SevenNet-0+D3(BJ) (machine-learned potential) gives Zn3Mg2S5 (No. 44) a formation enthalpy of -1.11 eV atom⁻¹.
MACE-MPA-0 (machine-learned potential) predicts that Zn4Mg3STe6 (No. 160) (remark: without LO-TO splitting) has a highest-frequency Γ mode without LO–TO splitting of 279 cm-1.
r2SCAN meta-GGA predicts that Ga7P6Sb (No. 8) (remark: doubtful) has a hole effective mass mh* harmonically averaged over directions of 0.306 m₀.
WC gives vacancy-ordered double perovskite cesium hexachloroplatinate(IV) (+1.6% uniaxial strain along [110]) (remark: doubtful) an effective mass of electrons of 0.85 m₀.
MACE-MPA-0 (machine-learned potential) predicts that NbTaSc2N4O2 (No. 6) has a softest optical mode frequency at q = 0 (negative if unstable) of 104.0 cm-1.
DFT (PBEsol) gives SrPb2SnTe4 (P4/mmm) (+2.25% shear strain between [110] and [001]) a calculated electronic band gap of 0.57 eV.
Stillinger-Weber (force field) predicts that Cd4SSe2Te (No. 115) (+1% uniaxial strain along [001]) has a strain energy Es of 0.528 meV per atom and a stress along the uniaxial loading direction (positive for tension) of 0.601 GPa.
DFT (PBEsol) gives MgLi3 (No. 225) a volumetric mass density of 0.939 g/cc, a mean nearest-neighbor separation of 2.959 Å, a unit-cell parameter a of 6.835 Å and an average distance from the Mg site to its 8 nearest neighbors of 2.959 Å.
LAK gives YPd2Zn (R-3m) (remark: doubtful: it includes the strain energy of another functional's geometry) a formation enthalpy of -0.67 eV atom⁻¹.
MS-PBEl predicts that SnZr2S4Te2 (No. 8) (remark: doubtful: it includes the strain energy of another functional's geometry) has a formation enthalpy of -0.92 eV atom⁻¹.
DFT (PBEsol) gives SnMg2SiN4 (No. 82) (-1.5% biaxial strain in the (001) plane) a volume of 12.1 Å^3/atom.
r²SCAN+D3(BJ) predicts that Sn3MgO4 (No. 107) (+2.4% shear strain between [110] and [001]) has a mean nearest-neighbor separation of 2.120 Å, a distance from tin to the closest atom in its first coordination shell of 2.180 Å and a longest Sn bond length in the first coordination shell of 2.275 Å.